With DFT-r2SCAN, we obtain for monoclinic ScPt₂Si₃ (space group C2/m, #12) a cell volume per atom of 15.9 Å3/atom.